Simulation summary

compound  space group  system  method  remark  result
aqueous In(OH)F(H2O)-NHIn(OH)2(H2O) + F⁻ reaction (In–N cleavage, InN cluster model)  -  3 further explicit waters, etchant at 1 mol/L, a path on which the metal first binds the new group  ωB97M-V/C-PCM//B3LYP-D4  this method missed its lab check; the change with temperature is unreliable; the metal has fewer neighbors than in many solids, so may react far more easily than its film; the metal may hold too few waters; ωB97M-V's barriers on metals are below measured ones; forms with a further bridge, which can be much lower, were left out  log10(k_Eyring/s⁻¹) per bond at 80 °C with 1 mol/L etchant 2.5
bare Rh(111)  -  C atom (bonded to 3 H and Al, and to Rh of the surface; one of 2 alike) of intact adsorbed AlMe3, coverage 1.01 per nm²  RPBE ΔSCF on r²SCAN+rVV10 geometries  not checked against measurements  C 1s core-level shift (CLS) referenced to C coordinated by 3 H and Al in the free AlMe3 molecule, aligned to the vacuum level by adding the adsorbate-free surface's work function -0.79 eV
Zr2Ni3Si4  Cmce  r2SCAN structure, axes a < c < b  PBEsol + Boltzmann transport with a constant mean free path  the same calculation in r2SCAN missed its lab check; so anisotropic that a polycrystal's value can lie far from the mean  1/(e·abs(mean R_H)) at 295 K 2.28 ×10²² cm⁻³; Hall-effect mobility at 295 K per nm of carrier mean free path 1.33 cm²/Vs
antipolar orthorhombic ZrO2 (Pbca) with 6.25 cat.% Y, 3.12 cat.% Si and charge-compensating oxygen vacancies (1.56% of O sites)  -  stress-free, one quasi-random Zr29Y2SiO63 cell  r²SCAN+rVV10  -  effective coordination number (ECN) of O 3.2; mean bond length around O 2.116 Å
Li2AgAl  F-43m  r2SCAN structure  HSE06 + Boltzmann transport with a constant relaxation time  the same calculation in r2SCAN missed its lab check on Hall coefficients for a constant mean free path  ordinary R_H (295 K, B → 0) 0.700 ×10⁻¹⁰ m³/C
Mo(110) whose terrace holds 0.9 Cl atoms per nm²  -  etch step *MoCl2 + *Cl → MoCl3(g) (the Mo is an adatom, and takes Cl from the terrace), 1.12 nm² cell  r²SCAN+rVV10  not checked against measurements; other bonds change too; the open-shell product is less sure  overall energy barrier, desorption included (largest energy rise from any state to any later state) 6.01 eV
gas-phase dissociative ionization e⁻ + W(CO)4(NCMe) → W(CO)3(NCMe) + CO⁺ + 2 e⁻  -  NCMe: acetonitrile  ωB97M-V//ωB97X-D3(BJ)  not checked against measurements  thermochemical reaction threshold ΔE(0 K) 15.97 eV
pristine (100) surface of TiN  -  dicarbonyl(methylcyclopentadienyl)(nitrosyl)molybdenum adsorbed on a full inhibitor layer of acetic acid (bound by AcOH → C2H3O2* + ½ H2; 5.6 per nm²), 1.78 nm² cell, gas at 10 Pa  transition-state theory on optB88-vdW//r²SCAN+rVV10  not checked against measurements; with estimated vibrations  log10 of the equilibrium fractional coverage of the molecular (non-dissociated) precursor state at 250 °C, ignoring its reactions -9.0
Ru(dmbd)(CO) adsorbed on Al-terminated RuAl(100)  -  dmbd: 2,3-dimethylbutadiene  r²SCAN+rVV10//rev-vdW-DF2  the same calculation in rev-vdW-DF2 missed its lab check  formation energy relative to Ru(s), CH4(g), H2O(g) and H2(g) 5.78 eV
SiCl3N(CH3)2 adsorbed on Si-terminated MnP-type RhSi(011) (axes b < a < c)  -  -  r²SCAN+rVV10//rev-vdW-DF2  the same calculation in rev-vdW-DF2 missed its lab check on binding energies  harmonic Gibbs free energy of adsorption at 10 Pa and 200 °C 0.28 eV; harmonic Gibbs free energy of adsorption at 10 Pa and 300 °C 0.57 eV; harmonic Gibbs free energy of adsorption at 10 Pa and 400 °C 0.85 eV
D03 LaMg3  -  r2SCAN structure  PBEsol + Boltzmann transport with a constant mean free path  the same calculation in r2SCAN missed its lab check  ordinary R_H (295 K, B → 0) -1.95 ×10⁻¹⁰ m³/C
the reaction CH2C(C)CHC* → CH2CCHC* + C* on Ru(0001)  -  -  harmonic transition-state theory on optB88-vdW//rev-vdW-DF2  the same calculation in rev-vdW-DF2 missed its lab check on barriers  log10(k_1/s⁻¹), forward step, T = 200 °C -2.2; log10(k_1/s⁻¹), forward step, T = 300 °C 0.5; log10(k_1/s⁻¹), forward step, T = 400 °C 2.4; log10 of the reverse rate constant in s⁻¹ at 300 °C, per site at unit coverages 1.1
alpha-alumina  -  As-on-O substitution (As_O), charge +1, atom: O with 3 Al at 1.87 to 2.16 Å and 1 As at 1.98 Å, 2.0 Å from the defect  r²SCAN ΔSCF  such values missed their lab check  O 1s core-level shift relative to the perfect crystal 0.66 eV; initial-state O 1s binding-energy shift with respect to the pristine crystal 1.50 eV; final-state term of the O 1s CLS (referenced to the defect-free bulk) -0.84 eV
diamond-cubic Ge  Fd-3m  Nb on Ge's site  r²SCAN with HSE06 band edges  an unsure finite-size correction; spin-orbit coupling matters here, and is left out; less sure for a partly filled d or f shell; a charge may not be stable; this method missed its lab check  (0/-1) thermodynamic transition level above the valence band edge 0.50 eV; (0/-1) thermodynamic transition level below the conduction band edge 0.26 eV; (-1/-2) thermodynamic transition level above the valence band edge 0.65 eV; (-1/-2) thermodynamic transition level below the conduction band edge 0.11 eV
an extra F atom in amorphous Ti42Si8N50  -  in one cell, at the most stable site, with nearby atoms Ti 2.03, Ti 2.10, Ti 2.36 Å away, without zero-point energy  RPBE on rescaled r²SCAN geometries  not checked against measurements; a most stable site has a host atom moved to another place, and a lower one may have been missed; a learned potential made the glass  solution energy per atom at the most stable site relative to F2 gas -4.38 eV
amorphous In-Ga-Zn-O (In:Ga:Zn = 2:1:1)  -  O atom (neighbours Zn at 1.90 Å (which has 4 O), Zn at 1.96 Å (4 O), Zn at 1.97 Å (3 O), In at 2.19 Å (6 O); H at 2.14 Å; 2.02 Å from the defect) at an O vacancy holding one H (charge -1; as H on metal; the missing O was bonded to 1 Ga and 2 Zn; nearest metals Zn at 1.6 Å, Ga at 1.6 Å, Zn at 2.2 Å, Zn at 2.6 Å and In at 3.3 Å)  HSE06 on r²SCAN geometries  such values missed their lab check; a learned potential made the glass; the structure isn't a minimum in HSE06; it may ionize in a larger cell; metals trap two of the electrons, and in HSE06 such forms are almost never as stable as charge +1  ¹⁷O quadrupolar coupling constant C_Q 2.73 MHz; η_Q 0.67